| crystal | symmetry | system | method | remark | result |
|---|---|---|---|---|---|
| Mg4CdZn3O8 | P3m1 | Fe substituting for Zn (site 2 of 3), 1 in 12 | GGA-PBEsol | doubtful: the moment doesn't fit the electron count, so bands are partly filled on this k-mesh | net spin moment of the cell 4.288 μB; largest spin moment on one atom 3.468 μB |
| magnesium metasilicate post-perovskite | - | Cr(Si), 25% Cr substitution | r2SCAN-L | - | net spin moment of the cell 2 μB; largest spin moment on one atom 1.953 μB |
| monoclinic lanthanum sesquioxide | No. 12 | N(O) (6-fold site), -1% (11-20) epitaxial strain, dopant fraction 1/18 | rSCAN | doubtful | net spin moment of the cell 1 μB |
| stannite copper cadmium tin selenide | - | Mn(Cu), 10% Mn substitution | LDA | doubtful: the moment doesn't fit the electron count, so bands are partly filled on this k-mesh | net spin moment of the cell 4.491 μB; largest spin moment on one atom 4.531 μB |
| monoclinic Mg2InAl3O8 | No. 12 | V(Al)^{×} (4-fold site), 28-atom supercell | MS0 | - | net spin moment of the cell 3 μB; largest spin moment on one atom 0.667 μB |
| monoclinic hafnium trisulphide | No. 11 | In(S) (site 1 of 3), 4.17% In substitution | HSE | doubtful | net spin moment of the cell 1 μB |
| Ba3NiO4 | R-3c | Si substituting for O (next to 1 Ni), 12.5% Si | PBEsol+SOC | doubtful: the moment doesn't fit the electron count, so bands are partly filled on this k-mesh | net spin moment of the cell 3.547 μB; largest spin moment on one atom 1.277 μB; largest orbital moment on one atom, in size 0.102 μB |
| tetragonal germanium disulphide | No. 137 | Ta(Ge), substituted fraction x = 1/8 | rVV10 | doubtful | net spin moment of the cell 0.111 μB; largest spin moment on one atom 0.034 μB |
| γ-gallium monoselenide | No. 160 | Pt(Ga) (site 1 of 2), substituted fraction x = 1/14 | r2SCAN+D3(BJ) | - | net spin moment of the cell 1 μB; largest spin moment on one atom 0.335 μB |
| monoclinic BaMg2MnSe4 | No. 11 | V(Ba)^{×}, 32-atom supercell | GGA-PBEsol | doubtful: the moment doesn't fit the electron count, so bands are partly filled on this k-mesh | net spin moment of the cell 1.331 μB; largest spin moment on one atom 3.924 μB |
| trigonal VMnGaC | No. 164 | N(i)^{×}, 32-atom supercell | WC | doubtful | net spin moment of the cell 17.5 μB |
| palladium(II) selenite | - | H(O) (3-fold site) in a sheet, substituted fraction x = 1/18 | vdW-DF-C09 | doubtful | net spin moment of the cell 0.333 μB; largest spin moment on one atom 0.095 μB |
| orthorhombic aluminum(III) oxide | No. 60 | Te(Al), substituted fraction x = 1/16 | GGA-PBEsol | - | net spin moment of the cell 1 μB; largest spin moment on one atom 0.215 μB |
| monoclinic Ca7CuPt2O12 | No. 5 | H(O) (site 3 of 6), substituted fraction x = 1/24 | r2SCAN+D3(BJ) | - | net spin moment of the cell 1 μB; largest spin moment on one atom 0.613 μB |
| cubic LiZrCoGe | No. 216 | V(Co)^{×}, 32-atom supercell | r²SCAN | - | net spin moment of the cell 1 μB; largest spin moment on one atom 0.249 μB |
| monoclinic SrAlNbO5 | No. 15 | Zn(Al), substituted fraction x = 1/4 | r²SCAN | - | net spin moment of the cell 1 μB; largest spin moment on one atom 0.244 μB |
| FeGe2 | I4/mcm | In substituting for Ge, 1 in 16 | LDA | doubtful | net spin moment of the cell 9.188 μB |
| orthorhombic BeH2O2 | No. 19 | P(O) (site 2 of 2), substituted fraction x = 1/16 | AM05 | - | net spin moment of the cell 1 μB |
| cubic trizinc dinitride | - | Co(Zn), substituted fraction x = 1/24 | r²SCAN | - | net spin moment of the cell 3.074 μB; largest spin moment on one atom 2.350 μB |
| monoclinic H4MnO2Cl2 | No. 12 | Cu(i)^{×}, 36-atom supercell | LDA | not the ground state | net spin moment of the cell 19 μB; largest spin moment on one atom 4.612 μB |
| trigonal SrSbAsO6 | No. 149 | As(i)^{×}, 27-atom supercell | r2SCAN+rVV10 | - | net spin moment of the cell 1 μB; largest spin moment on one atom 0.144 μB |
| stannite Cu2CdSiTe4 | No. 121 | W(Cd), substituted fraction x = 1/4 | GGA-PBEsol | doubtful: the moment doesn't fit the electron count, so bands are partly filled on this k-mesh | net spin moment of the cell 1.852 μB; largest spin moment on one atom 0.876 μB |
| orthorhombic BaClBr | No. 62 | V(Br)^{×}, 24-atom supercell | LDA | doubtful | net spin moment of the cell 0.037 μB; largest spin moment on one atom 0.011 μB |
| rhombohedral Sr3SeF3 | No. 148 | V(F)^{×}, 28-atom supercell | r²SCAN | - | net spin moment of the cell 1 μB; largest spin moment on one atom 0.021 μB |